We ran r2SCAN with a full core hole on an O atom (of a hydroxyl; neighbours Ga at 1.86 Å (which has 4 O), Ga at 1.90 Å (4 O); H at 1.033 Å; 1.03 Å from the defect) at interstitial H (charge +1; as a hydroxyl; nearest metals Ga at 2.3 Å, Ga at 2.3 Å, Zn at 2.5 Å, In at 2.9 Å and In at 3.0 Å) in InGaZnO<sub>4</sub> (amorphous, low density, 5.53 g/cm³) (remark: such values missed their lab check; a learned potential made the glass; includes a lasting rearrangement of the glass) and found that its chemical shift of the O K absorption edge onset vs. the same atom with the defect absent is 1.42 eV and its E<sub>centroid</sub>(with defect) − E<sub>centroid</sub>(without defect) for the same atom's O K-edge absorption is 0.83 eV.